Simulation summary

GFN1-xTB (tight binding) gives a rhodium atom occupying a platinum lattice site (Rh_Pt) in titanium platinum sulfide TiPtS4 (space group No. 164) (1 in every 6 substituted) (remark: doubtful: it relaxed to a cell whose proportions differ from the given one's by over 8%) a computed HOMO-LUMO energy gap ΔE_HL of 0.000 eV. HISS gives a neutral missing strontium atom (v_Sr) (site 2 of 2) in Sr4AuN2I (space group No. 166) (32-atom simulation cell) a computed HOMO-LUMO energy gap ΔE_HL of 0.283 eV, a total magnetization of the cell of 2 μB and a maximum local spin moment of 0.693 μB.